formula	symmetry	theory	result
monoclinic MnCaF4	C2/c, #15	r2SCAN+U	electron density-of-states effective mass 0.35 m0; CB effective density of states at 300 K 5.2e+18 per cm³; splitting between the lowest CB and the next like-spin CB 2.72 eV; E_CBM(opposite spin) − E_CBM 0.70 eV; effective hole mass 7.0 m0; hole density-of-states effective mass 6.8 m0
tetragonal Mg3Sc4	I4/mmm, #139	r2SCAN meta-GGA	closest Mg–Mg contact distance 3.13 angstrom; nearest-neighbour bond length d(Sc–Mg) 3.22 angstrom; closest Sc–Sc contact distance 3.22 angstrom